First-principles data

We ran DFT (r2SCAN) on orthorhombic HoMoN$_2$ (space group Pnma, no. 62) and found that its density is 10.15 g/cm³, its energy above competing phases is -77 meV/atom and its states at Fermi level is 0.07 per eV per atom. We ran DFT (r2SCAN) on auricupride (Cu$_3$Au) and found that its density is 12.36 g/cm³, its energy above competing phases is -10 meV/atom, its cohesive energy is 3.82 eV/atom and its states at Fermi level is 0.26 per eV per atom. We ran r2SCAN+rVV10 on Cd2ZnS3 (space group Cc) and found that its density is 4.66 g/cm³, its energy above competing phases is 8 meV/atom and its cohesive energy is 3.10 eV/atom. We ran DFT (r2SCAN) on monoclinic Fe$_9$Ir$_3$B$_4$ (space group Pm, no. 6) and found that its density is 11.03 g/cm³, its energy above competing phases is 44 meV/atom, its cohesive energy is 5.69 eV/atom and its states at Fermi level is 0.50 per eV per atom. When PdPS (space group Pbcn) is calculated with r2SCAN+rVV10, the density is 5.19 g/cm³, the energy above competing phases is -61 meV/atom and the cohesive energy is 4.19 eV/atom. Experiment gives it a density of 5.23 g/cm³ (single crystal, from lattice constants, X-ray diffraction). We ran r2SCAN+rVV10 on orthorhombic Te$_2$SO$_7$ (space group Pmn2$_1$, no. 31) and found that its density is 4.65 g/cm³, its energy above competing phases is -45 meV/atom and its cohesive energy is 4.07 eV/atom. In experiments on Te2SO7 (Pmn21), the density is 4.61 g/cm³ (calculated from X-ray cell). When cubic CuAl$_5$S$_8$ (space group F-43m, no. 216) is calculated with r2SCAN+rVV10, the density is 3.09 g/cm³, the energy above competing phases is -18 meV/atom and the cohesive energy is 4.58 eV/atom. When Cu0.5Al2.5S4 (alloy, spinel, Fd-3m) is measured, the density is 3.06 g/cm³ (X-ray density). When hexagonal LaMg$_2$ZnP$_3$ (space group P6$_3$/mmc, no. 194) is calculated with DFT (r2SCAN), the density is 3.62 g/cm³, the energy above competing phases is -4 meV/atom and the cohesive energy is 3.71 eV/atom. We ran DFT (r2SCAN) on monoclinic Ta$_4$CN (space group C2/m, no. 12) and found that its density is 15.29 g/cm³, its energy above competing phases is 47 meV/atom, its cohesive energy is 8.20 eV/atom and its states at Fermi level is 0.38 per eV per atom. When orthorhombic TlCuZrS$_3$ (space group Cmcm, no. 63) is calculated with DFT (r2SCAN), the density is 5.80 g/cm³, the energy above competing phases is -29 meV/atom and the cohesive energy is 4.59 eV/atom. When hexagonal Y$_5$CuPb$_3$ (space group P6$_3$/mcm, no. 193) is calculated with DFT (r2SCAN), the density is 7.70 g/cm³, the energy above competing phases is 22 meV/atom, the cohesive energy is 4.31 eV/atom and the states at Fermi level is 0.67 per eV per atom. When monoclinic ScNb$_3$O$_9$ (space group P2$_1$/m, no. 11) is calculated with DFT (r2SCAN), the density is 5.10 g/cm³, the energy above competing phases is 51 meV/atom and the cohesive energy is 6.82 eV/atom. We ran DFT (r2SCAN) on Cd2Sn2AsP3 (space group C2) and found that its density is 4.99 g/cm³, its energy above competing phases is 2 meV/atom and its cohesive energy is 2.89 eV/atom. When rhombohedral Ra$_3$Lu$_4$O$_9$ (space group R-3, no. 148) is calculated with DFT (r2SCAN), the density is 9.52 g/cm³, the energy above competing phases is -41 meV/atom and the cohesive energy is 6.38 eV/atom. We ran DFT (r2SCAN) on InAl3P4 (space group P-43m) and found that its density is 3.05 g/cm³, its energy above competing phases is 12 meV/atom and its cohesive energy is 3.98 eV/atom. We ran r2SCAN+rVV10 on zinc-blende beryllium selenide (space group F-43m, no. 216) and found that its density is 4.26 g/cm³, its energy above competing phases is -943 meV/atom and its cohesive energy is 4.23 eV/atom. In the lab, it shows a density of 4.315 g/cm³ (sphalerite) and a cohesive energy of 725 kJ/mol (heats of formation). When cubic scandium dodecaboride is calculated with DFT (r2SCAN), the density is 2.86 g/cm³, the energy above competing phases is -18 meV/atom, the cohesive energy is 6.25 eV/atom and the states at Fermi level is 0.08 per eV per atom. Measurements on ScB12 (Fm-3m) find a density of 2.836 g/cm³ (cubic, X-ray density). When hexagonal Sr(SH)Br (space group P6$_3$mc, no. 186) is calculated with r2SCAN+rVV10, the density is 3.22 g/cm³, the energy above competing phases is 38 meV/atom and the cohesive energy is 3.77 eV/atom. When tetragonal Ni$_4$FeS$_4$ (space group I-42m, no. 121) is calculated with DFT (r2SCAN), the density is 5.17 g/cm³, the energy above competing phases is 56 meV/atom, the cohesive energy is 4.31 eV/atom and the states at Fermi level is 0.60 per eV per atom. We ran r2SCAN+rVV10 on Rb2CuTaTe4 (space group Fddd) and found that its density is 5.33 g/cm³, its energy above competing phases is 7 meV/atom and its cohesive energy is 3.76 eV/atom. When tetragonal Cu$_8$Ga (space group I4/mmm, no. 139) is calculated with DFT (r2SCAN), the density is 9.08 g/cm³, the energy above competing phases is 5 meV/atom, the cohesive energy is 3.82 eV/atom and the states at Fermi level is 0.30 per eV per atom. We ran DFT (r2SCAN) on SrPtGe (space group Pnma) and found that its density is 9.12 g/cm³, its energy above competing phases is 142 meV/atom, its cohesive energy is 4.64 eV/atom and its states at Fermi level is 0.49 per eV per atom. We ran r2SCAN+rVV10 on orthorhombic Na$_3$Cd$_2$In$_9$ (space group Immm, no. 71) and found that its density is 6.16 g/cm³, its energy above competing phases is 5 meV/atom, its cohesive energy is 2.28 eV/atom and its states at Fermi level is 0.28 per eV per atom. When monoclinic LiBa$_3$N (space group C2/m, no. 12) is calculated with DFT (r2SCAN), the density is 3.58 g/cm³, the energy above competing phases is -26 meV/atom, the cohesive energy is 2.88 eV/atom and the states at Fermi level is 0.78 per eV per atom.